Calculated properties

stannite SnZnCu2S4; DFT (r2SCAN); C11: 103 GPa; C12: 66.6 GPa; C13: 64.1 GPa; C33: 104 GPa; C44: 43.9 GPa; C66: 46.7 GPa
In2ZnTe4 in I-42m, no. 121; r2SCAN+rVV10 and r2SCAN; C11: 46.1 GPa; C12: 25.0 GPa; C13: 25.5 GPa; C33: 47.1 GPa; C44: 24.4 GPa; C66: 24.7 GPa
Cr2FeSeS3 in Cm, no. 8; r2SCAN+U and HSE06; C44: 56.7 GPa; C55: 47.2 GPa; C66: 26.2 GPa; C15: -3.7 GPa; C25: 3.6 GPa; C35: -7.4 GPa
YWO4 in C2; r2SCAN+U and HSE06; C44: 61.6 GPa; C55: 90.6 GPa; C66: 73.7 GPa; C15: -4.1 GPa; C25: -9.9 GPa; C35: -17.2 GPa
InFeTeO6 in P4_2nm, no. 102; r2SCAN+U and HSE06; C11: 247 GPa; C12: 164 GPa; C13: 137 GPa; C33: 397 GPa; C44: 83.6 GPa; C66: 170 GPa
HfLa2CaO6 in R3, no. 146; DFT (r2SCAN); C11: 245 GPa; C12: 118 GPa; C13: 66.3 GPa; C33: 127 GPa; C44: 59.0 GPa; C14: 1.8 GPa
barylite-1O (Be2BaSi2O7); DFT (r2SCAN); C44: 65.1 GPa; C55: 71.0 GPa; C66: 66.6 GPa
SnTa3P6O24 in R3, no. 146; PBEsol+U; C15: 2.1 GPa